{"formula": "amorphous Al₂O₃/amorphous InGaZnO₄ heterostructure", "case": "O atom (bonded to 1 H at 0.96 Å, 1 Zn at 1.96 Å and 2 In at 2.20 to 2.36 Å; bonded to the added H; 3.1 Å into the amorphous InGaZnO4 from the interface) at an O vacancy with added H (charge +3; 2.1 Å into the amorphous InGaZnO4 from the interface) in a stack", "xc": "r2SCAN ΔSCF on HSE06 geometries", "remark": "atoms' shifts narrowly missed their lab check; one small model of the interface; includes a wider rearrangement of the stack; an unsure alignment; atoms move off their sites; the passivant doesn't stay bonded at the defect", "core-level shift (CLS) of O 1s from its mean binding energy inside the pristine (defect-free) amorphous InGaZnO₄ [eV]": 2.55}
{"formula": "a-In₂O₃", "case": "O atom (neighbours In at 2.11 Å (which has 6 O), In at 2.11 Å (6 O), In at 2.27 Å (6 O), In at 2.64 Å (6 O)), defect-free, quenched sample 5", "xc": "HSE06 ΔSCF on r2SCAN geometries", "remark": "not checked against measurements; a learned potential made the glass", "O 1s chemical shift in binding energy, referenced to the average of all O sites in the defect-free film [eV]": -0.14}
{"formula": "indium gallium oxide (amorphous, 2 In per 1 Ga)", "case": "O atom (of a hydroxyl; neighbours In at 2.26 Å (which has 6 O), In at 2.32 Å (6 O); H at 0.973 Å; 0.97 Å from the defect) at interstitial H (charge +1; as a hydroxyl; nearest metals In at 2.5 Å, Ga at 2.6 Å, In at 2.6 Å, Ga at 2.8 Å and In at 2.8 Å)", "xc": "HSE06 ΔSCF on r2SCAN geometries", "remark": "a learned potential made the glass; without the cell's charged background, about 0.2 eV higher per unit of positive charge", "O 1s chemical shift in binding energy, referenced to the average of all O sites in the defect-free film [eV]": 1.21}
{"formula": "amorphous In-Ga-Zn oxide (In:Ga:Zn = 1:3:6)", "case": "O atom (of those within 4 Å) whose 1s level changes most at an O vacancy (charge 0)", "xc": "HSE06 ΔSCF on r2SCAN geometries", "remark": "not checked against measurements; a learned potential made the glass; some sites may ionize in a larger cell; some sites include a lasting rearrangement of the glass", "ΔE_B(O 1s) averaged over the 9 sites with a first coordination shell of 1 Ga and 3 Zn, measured from the mean O value in the film without defects [eV]": 0.06, "mean shift in O 1s core-electron binding energy (ΔCEBE) across the 5 sites whose first coordination shell is 1 In, 1 Ga and 2 Zn, measured from the O average in the defect-free film [eV]": 0.12, "ΔE_B(O 1s) averaged over the 3 sites with a first coordination shell of 1 In and 3 Zn, measured from the mean O value in the film without defects [eV]": -0.29}
{"formula": "amorphous SiO₂ on an amorphous InGaZnO₄ substrate (structural model 2)", "case": "O atom (bonded to 1 Si at 1.61 Å, 1 Zn at 1.97 Å and 1 In at 2.37 Å; 5.7 Å from the defect's centre; 0.1 Å into the amorphous SiO2 from the interface) at an O vacancy with added H (charge +1; 1.0 Å into the amorphous InGaZnO4 from the interface) in a stack", "xc": "HSE06 ΔSCF", "remark": "atoms' shifts narrowly missed their lab check; one small model of the interface; includes a wider rearrangement of the stack", "O 1s CLS vs. the same atom with the defect absent [eV]": 0.17}
{"formula": "SiO2 on the polar faces of 4H-SiC", "case": "O atom (bonded to 3 Si at 1.80 to 1.90 Å; 2.6 Å from the defect's centre; 0.4 Å into the 4H-SiC from the interface at the C face (000-1) of 4H-SiC) at a Si vacancy (charge +1; spin moment 1 μB; 1.4 Å into the 4H-SiC from the interface at the C face (000-1) of 4H-SiC) in a stack", "xc": "r2SCAN ΔSCF on HSE06 geometries", "remark": "atoms' shifts narrowly missed their lab check; one small model of the interface; the mean of any spin-split line; atoms move off their sites", "O 1s CLS vs. the same atom with the defect absent [eV]": 1.91}
{"formula": "bare monoclinic ZrO2(-111)", "case": "O atom (bonded to C and Al, and to Zr of the surface) of intact adsorbed AlMe2(OiPr), coverage 0.75 per nm²", "xc": "HSE06 ΔSCF on r2SCAN+rVV10 geometries", "remark": "not checked against measurements", "O 1s core-electron binding energy shift (ΔCEBE) from O bonded to both C and Al in an isolated (CH3)2AlOCH(CH3)2 molecule [eV]": 0.11}
{"formula": "gallium zinc oxide (amorphous, 1 Ga per 1 Zn)", "case": "O atom (neighbours Ga at 1.85 Å (which has 4 O), Zn at 1.89 Å (4 O), Zn at 1.98 Å (4 O), Ga at 2.17 Å (5 O); 2.5 Å from the defect) at interstitial H (charge -1; as H on metal; nearest metals Ga at 1.6 Å, Zn at 2.2 Å, Ga at 2.5 Å, Zn at 2.9 Å and Zn at 3.0 Å)", "xc": "r2SCAN ΔSCF", "remark": "not checked against measurements; a learned potential made the glass; usually not the lowest form at this charge; without the cell's charged background, about 0.2 eV higher per unit of positive charge", "O 1s chemical shift in binding energy, referenced to the average of all O sites in the defect-free film [eV]": 0.46}
{"formula": "adsorbate-free Pd(111)", "case": "O atom (bonded to C, and to Pd of the surface) of intact adsorbed Mo(CO)6, coverage 0.95 per nm²", "xc": "PBEsol ΔSCF on r2SCAN+rVV10 geometries", "remark": "not checked against measurements; at best metastable, as a reacted form is lower", "O 1s XPS chemical shift (work function of the adsorbate-free surface added) from O bound to C in gas-phase molybdenum hexacarbonyl [eV]": -3.54}
{"formula": "Si0.5Ge0.5(100)-(2×1), with one Cl on each dimer atom", "case": "O atom (bonded to O, and to Si of the surface; O-O 1.51 Å, O-surface Si 1.66 Å) of intact adsorbed O2, coverage 0.82 per nm²", "xc": "PBEsol ΔSCF on r2SCAN+rVV10 geometries", "remark": "not checked against measurements; one random arrangement of the alloy; at best metastable, as a reacted form is lower; a bond of the surface opens; less sure, as electrons probably drifted into a level that the hole pulls down", "ΔE_B(O 1s) relative to O bound to 2 H in H₂O(g) [eV]": -2.32}
{"formula": "GaN capped with SiO₂ on its polar surfaces", "case": "O atom (bonded to 2 Si at 1.60 to 1.64 Å with an angle of 157°; 2.2 Å from the defect's centre; 3.1 Å into the amorphous SiO2 from the interface at the Ga face (0001) of GaN) at an O vacancy (charge 0; 2.5 Å into the amorphous SiO2 from the interface at the Ga face (0001) of GaN) in a stack", "xc": "PBEsol ΔSCF on HSE06 geometries", "remark": "atoms' shifts narrowly missed their lab check; one small model of the interface", "core-level shift (CLS) of O 1s from its mean binding energy inside the pristine (defect-free) amorphous SiO₂ [eV]": -0.39, "initial-state component of the O 1s binding-energy shift, referenced to the average peak position inside the pristine a-SiO₂ [eV]": 0.01, "final-state contribution to the O 1s core-level shift relative to the mean line inside defect-free amorphous SiO₂ [eV]": -0.40}
{"formula": "amorphous Al₂O₃ on the (2̄01) surface of β-Ga₂O₃", "case": "O atom (bonded to 3 Al at 1.77 to 1.83 Å; 4.0 Å from the defect's centre; 3.0 Å into the amorphous Al2O3 from the interface) at an O vacancy (charge +2; 2.6 Å into the amorphous Al2O3 from the interface) in a stack", "xc": "PBEsol ΔSCF on HSE06 geometries", "remark": "atoms' shifts narrowly missed their lab check; one small model of the interface; the glass has partly ordered; includes a wider rearrangement of the stack", "O 1s CLS vs. the same atom with the defect absent [eV]": 1.45, "ΔE_B^initial(O 1s) vs. the same atom without the defect [eV]": 1.36, "final-state term of ΔE_B(O 1s) relative to the same atom in the defect-free model [eV]": 0.09}